Computed values

## MnBi2O4 (space group P4_2/mbc)
r²SCANh results
largest atom-resolved magnetic moment: 4.20 Bohr magnetons
magnetization: 0.00 T
energy by which FM order is favored over the best competing order: -20 meV per magnetic atom